With PET-OMAD-S (machine-learned potential), we obtain for aluminum substituting for magnesium in MgIn7 in Fm-3m, #225 (site fraction 1/4) a substitution energy E_sub of 0.71 eV.

With HSE06, we obtain for molybdenum substituting for tantalum in TaFeSi in Pnma, #62 (site fraction 1/8) a substitution energy E_sub of 0.68 eV.

With SG4, we obtain for Ir substituting for Mo in Mo2Ga2C in P63/mmc (1 in 16) (remark: doubtful: it includes the strain energy of another functional's geometry) a substitution energy E_sub of 1.21 eV.

With r2SCAN+D3(BJ), we obtain for C substituting for N (site 3 of 3) in CaB2N3H13 in P21/c (1 in 12) a substitution energy E_sub of 2.94 eV.

Calculations on indium substituting for tin (next to 6 S) in Sn3PtS7Se in Cm, #8 (site fraction 1/6) with PET-OMat-S (machine-learned potential) yield a substitution energy E_sub of 0.48 eV.

With r2SCAN+rVV10, we obtain for bismuth substituting for selenium in Zn3S2Se in P3m1, #156 (site fraction 1/4) (remark: doubtful: it includes the strain energy of another functional's geometry) a substitution energy E_sub of 3.24 eV.

With PBEsol, we obtain for iridium substituting for cobalt in Ca2CoCuN2 in Pmmm, #47 (site fraction 1/4) a substitution energy E_sub of 0.04 eV.

Calculations on scandium substituting for zirconium (14-fold site) in Zr6FeSb2 in P31m, #157 (site fraction 1/18) with PBEsol yield a substitution energy E_sub of 0.09 eV.

Calculations on Ni substituting for Bi in Ba2BiTaO6 in C2/m (1 in 4) with r2SCAN+rVV10 yield a substitution energy E_sub of 0.96 eV.

With SCAN+rVV10, we obtain for Ge substituting for Al (site 4 of 6) in Al3As2Sb in P1 (1 in 12) (remark: doubtful: it includes the strain energy of another functional's geometry) a substitution energy E_sub of 1.51 eV.

With HSE06, we obtain for niobium substituting for titanium (site 2 of 2) in Ti3GaO in Cmcm, #63 (site fraction 1/18) a substitution energy E_sub of 0.66 eV.

Calculations on bismuth substituting for nickel in NiB2SiO6 in R-3, #148 (site fraction 1/7) with r2SCAN yield a substitution energy E_sub of 3.23 eV.

With HSE06, we obtain for hafnium substituting for zirconium in Sc3ZrGe2C2 in P3m1, #156 (site fraction 1/4) a substitution energy E_sub of 0.00 eV.

With r2SCAN, we obtain for Ni substituting for Pd in LaPdAl11 in C2/m (1 in 4) a substitution energy E_sub of 0.63 eV.

With PBEsol, we obtain for fluorine substituting for oxygen (site 2 of 4) in FeNbO4 in C2/m, #12 (site fraction 1/24) (remark: not the ground state) a substitution energy E_sub of -1.22 eV.

With PBEsol, we obtain for silicon substituting for gallium (site 3 of 4) in Ga4Al3P2As5 in R3m, #160 (site fraction 1/12) (remark: doubtful: it relaxed to a cell whose proportions differ from the given one's by over 8%) a substitution energy E_sub of 1.35 eV.

Calculations on cesium substituting for potassium in KHO in P21/c, #14 (site fraction 1/24) with PET-OMat-S (machine-learned potential) (remark: doubtful: the cells may differ in a second way, such as a distortion that only some of them made, so their differences needn't come from the stated change) yield a substitution energy E_sub of 0.38 eV.

Calculations on Si substituting for Al (5-fold site) in La2Ag2Al3 in C2/m (1 in 12) with PBEsol yield a substitution energy E_sub of -0.29 eV.

Calculations on silver substituting for tin (site 2 of 2) in PbSn4Te5 in C2/m, #12 (site fraction 1/12) with PET-OMat-S (machine-learned potential) yield a substitution energy E_sub of 0.45 eV.

Calculations on chlorine substituting for fluorine in ordered Ba0.5Sr0.5AgTeF in P4mm, #99 (site fraction 1/8) with r2SCAN+D4+SOC yield a substitution energy E_sub of 2.63 eV.

Calculations on As substituting for Se (site 2 of 4) in In5Ga3Te4Se4 in P3m1 (1 in 12) with r2SCAN+D3(BJ)-ATM (remark: doubtful: it includes the strain energy of another functional's geometry) yield a substitution energy E_sub of 1.22 eV.

Calculations on scandium substituting for titanium in Ti4Co7Ge6 in Im-3m, #229 (site fraction 1/8) with HSE06 (remark: doubtful: it includes the strain energy of another functional's geometry) yield a substitution energy E_sub of -0.93 eV.

With PBEsol, we obtain for lead substituting for niobium in C15 NbCo2 (site fraction 1/8) a substitution energy E_sub of 1.51 eV.

With HSE06, we obtain for sulfur substituting for oxygen (4-fold site) in KNaGdTaO5 in P4/nmm, #129 (site fraction 1/20) (remark: doubtful: it includes the strain energy of another functional's geometry) a substitution energy E_sub of 3.08 eV.

With LDA, we obtain for iodine substituting for tellurium (site 6 of 7) in Mo3VSeTe7 in P3m1, #156 (site fraction 1/21) (remark: doubtful: it includes the strain energy of another functional's geometry) a substitution energy E_sub of -0.66 eV.

Calculations on germanium substituting for cobalt in D019 MoCo3 (site fraction 1/18) with r2SCAN (remark: doubtful) yield a substitution energy E_sub of 0.00 eV.

Calculations on hafnium substituting for zirconium (site 2 of 2) in Zr4AuC2As in P-6m2, #187 (site fraction 1/16) with r2SCAN yield a substitution energy E_sub of 0.03 eV.

Calculations on copper substituting for nickel in YbNi4Cd in F-43m, #216 (site fraction 1/16) with PET-OMat-S (machine-learned potential) yield a substitution energy E_sub of 0.10 eV.

With vdW-DF2, we obtain for S substituting for N in Sc3AlN2 in P63/mmc (1 in 16) (remark: doubtful: it includes the strain energy of another functional's geometry) a substitution energy E_sub of 1.27 eV.

Calculations on potassium substituting for strontium in perovskite SrHfS3 in Pnma, #62 (site fraction 1/8) with MACE-MPA-0 (machine-learned potential) yield a substitution energy E_sub of 2.57 eV.

With HSE06, we obtain for Pd substituting for Mo in MoP2 in Cmc21 (1 in 12) a substitution energy E_sub of 2.41 eV.

With HSE06, we obtain for niobium substituting for indium in roquesite (CuInS2) (site fraction 1/8) (remark: doubtful: it includes the strain energy of another functional's geometry) a substitution energy E_sub of 0.32 eV.